{"formula": "CaIrSn", "sg": "P4/nmm", "case": "(100) surface, 6.6 Å film", "xc": "LDA", "remark": "doubtful", "mean density of states in a window of roughly ±0.2 eV centred on EF [states/eV per atom]": 0.516}
{"formula": "CaMnF6 (calcium manganese fluoride)", "sg": "C2/m", "xc": "PET-OMat-S (machine-learned potential)", "B0 [GPa]": 21}
{"formula": "In6Al2P5As3", "sg": "P1", "xc": "r2SCAN", "lattice parameter along the a axis [Å]": 4.143, "cell parameter along the b axis [Å]": 7.182, "c [Å]": 14.40}
{"formula": "PdAuCuSn2 intermetallic", "sg": "P3m1", "case": "(11-20) face, film thickness 8.8 Å", "xc": "HSE06", "E_vac − EF [eV]": 4.53}
{"formula": "TiW2Mn intermetallic", "sg": "P4/nmm", "xc": "PBEsol", "atomic volume [Å^3/atom]": 14.3}
{"formula": "CdHgS2", "sg": "R3m", "case": "Zn substituting for Hg, 1 in 7", "xc": "optB88-vdW", "energy of substitution [eV]": -1.10}
{"formula": "LaFeCoB2 (lanthanum iron cobalt boride)", "sg": "I-4m2", "case": "neutral iron antisite on the cobalt site, 25-atom supercell, elemental reference states", "xc": "r2SCAN", "formation energy E_f [eV]": 0.79}
{"formula": "SbFeO2F2", "sg": "C2/c", "case": "substitutional germanium on the antimony site, site fraction 1/6", "xc": "r²SCAN+rVV10", "remark": "doubtful: it includes the strain energy of another functional's geometry", "energy of substitution [eV]": 1.12}
{"formula": "MgLaPd intermetallic", "sg": "P-62m", "case": "(10-10) face, film thickness 19.8 Å", "xc": "r2SCAN", "avg. NN distance rNN [Å]": 2.893, "distance between the top and bottom atomic planes of the slab [Å]": 18.70, "minimum interatomic distance [Å]": 2.708}
{"formula": "Pd3Ag8 intermetallic", "sg": "C2/m", "xc": "PET-OMat-S (machine-learned potential)", "atomic volume [Å^3/atom]": 17.0}
{"formula": "Sr2Ag intermetallic", "sg": "Pnma", "xc": "HSE06", "mean density of states in a window of roughly ±0.4 eV centred on EF [states/eV per atom]": 0.672}
{"formula": "HfNi6Sb (hafnium nickel antimonide)", "sg": "P4/mmm", "case": "substitutional tantalum on the hafnium site, site fraction 1/4", "xc": "r²SCAN+rVV10+SOC", "mean density of states in a window of roughly ±0.4 eV centred on EF [states/eV per atom]": 0.559}
{"formula": "CoPt2 intermetallic", "sg": "I4_1/amd", "case": "(001) face, film thickness 11.4 Å", "xc": "r²SCAN+rVV10", "mean density of states in a window of roughly ±0.2 eV centred on EF [states/eV per atom]": 0.929, "spin polarization P close to the Fermi level [%]": -42.61, "largest atomic spin magnetic moment [Bohr magnetons]": 2.319}
{"formula": "La2Au2Al intermetallic", "sg": "P4/mbm", "case": "neutral gold vacancy, 30-site supercell", "xc": "HSE12s", "mean density of states in a window of roughly ±0.4 eV centred on EF [states/eV per atom]": 0.648}
{"formula": "NdIrSi3 (neodymium iridium silicide)", "sg": "I4mm", "case": "(100) face, film thickness 6.3 Å", "xc": "PBEsol", "avg. NN distance rNN [Å]": 2.492, "distance between the top and bottom atomic planes of the slab [Å]": 4.328, "minimum interatomic distance [Å]": 2.300}
{"formula": "CdZn7S6Se2", "sg": "P3m1", "case": "neutral zinc vacancy (site 4 of 7), 48-site supercell", "xc": "HSE06", "theoretical widest band gap in the vicinity of the Fermi level [eV]": 2.072, "theoretical gap between the highest occupied and lowest unoccupied levels [eV]": 0.000}
{"formula": "SrZn5 intermetallic", "sg": "P6/mmm", "case": "substitutional copper on the zinc site (6-fold site), site fraction 1/30", "xc": "r2SCAN", "energy of substitution [eV]": 0.18}
{"formula": "InGaAl2P2Sb2", "sg": "Cm", "case": "(010) face, film thickness 6.2 Å", "xc": "PBEsol+D3(BJ)", "remark": "doubtful: it includes the strain energy of another functional's geometry", "E_surf [J m-2]": 0.81}
{"formula": "Hf3Zr2WSi6C12", "sg": "P31m", "xc": "SCAN+rVV10", "power reflection coefficient at 589 nm [%]": 29.07, "RI at 589 nm": 3.051, "optical constant k at λ = 589 nm": 0.891, "RI at 193 nm": 2.692, "optical constant k at λ = 193 nm": 2.194}
{"formula": "Nb2Mo4IrAl intermetallic", "sg": "Pm", "case": "neutral niobium vacancy (site 1 of 2), 32-site supercell", "xc": "HSE03", "mean density of states in a window of roughly ±0.4 eV centred on EF [states/eV per atom]": 0.771}
{"formula": "CoSi", "sg": "Pnma", "case": "(100) surface, 5.3 Å film", "xc": "PBEsol", "magnetization M [μ_B/atom]": 0.41}
{"formula": "AlBP2", "sg": "Pmn2_1", "case": "(100) face, film thickness 8.6 Å", "xc": "SCAN+rVV10", "remark": "doubtful: it includes the strain energy of another functional's geometry", "E_surf [J m-2]": 0.80}
{"formula": "Nb2Pd9Zn intermetallic", "sg": "P4/mmm", "case": "neutral zinc antisite on the niobium site, 24-site supercell", "xc": "HISS", "remark": "doubtful: the average over energy may be far from the value at the Fermi level itself, and can even change the other way", "mean density of states in a window of roughly ±0.4 eV centred on EF [states/eV per atom]": 0.243}
{"formula": "AgBiF4 (silver bismuth fluoride)", "sg": "I4_1md", "xc": "BLYP", "remark": "doubtful: it includes the strain energy of another functional's geometry", "formation energy from the elements [eV atom⁻¹]": -2.02}
{"formula": "Ti3AsN", "sg": "Cmcm", "case": "neutral nitrogen antisite on the arsenic site, 30-site supercell", "xc": "r2SCAN", "mean density of states in a window of roughly ±0.4 eV centred on EF [states/eV per atom]": 0.500}
{"formula": "Sn2GeSi", "sg": "P-6m2", "case": "substitutional indium on the silicon site, site fraction 1/8", "xc": "HSE06", "remark": "doubtful", "energy of substitution [eV]": 0.50}
{"formula": "Au3Cu4InSn8 intermetallic", "sg": "P3m1", "case": "neutral copper vacancy (site 2 of 4), 48-site supercell", "xc": "AM05", "mean density of states in a window of roughly ±0.4 eV centred on EF [states/eV per atom]": 0.418}
{"formula": "Ta4InC2As", "sg": "P-6m2", "case": "neutral In vacancy, 32-atom cell", "xc": "HSEsol", "mean density of states in a window of roughly ±0.4 eV centred on EF [states/eV per atom]": 0.302}
{"formula": "Hf3Zr3TaN8 (hafnium zirconium tantalum nitride)", "sg": "R-3m", "case": "neutral zirconium vacancy, 30-atom supercell, elemental reference states", "xc": "vdW-DF-cx", "remark": "doubtful: it includes the strain energy of another functional's geometry", "formation energy E_f [eV]": 3.81}
{"formula": "LaCoAs2 (lanthanum cobalt arsenide)", "sg": "C2/m", "case": "substitutional iron on the cobalt site, site fraction 1/8", "xc": "r2SCAN", "remark": "doubtful: the cells may differ in a second way, such as a distortion that only some of them made, so their differences needn't come from the stated change", "mean density of states in a window of roughly ±0.4 eV centred on EF [states/eV per atom]": 0.582, "spin polarization P close to the Fermi level [%]": -2.89, "total spin magnetic moment of the cell [Bohr magnetons]": 9.959}
{"formula": "Pd2Ni intermetallic", "sg": "Immm", "case": "(110) face, film thickness 10.8 Å", "xc": "PBEsol", "mean density of states in a window of roughly ±0.2 eV centred on EF [states/eV per atom]": 1.619, "spin polarization P close to the Fermi level [%]": -75.69, "largest atomic spin magnetic moment [Bohr magnetons]": 0.951}
{"formula": "UCoAs2 (uranium cobalt arsenide)", "sg": "P4/nmm", "case": "(100) face, film thickness 3.9 Å", "xc": "LDA+SOC", "mean density of states in a window of roughly ±0.2 eV centred on EF [states/eV per atom]": 2.010, "largest atomic spin magnetic moment [Bohr magnetons]": 0.417, "largest orbital moment magnitude on any atom [Bohr magnetons]": 0.644}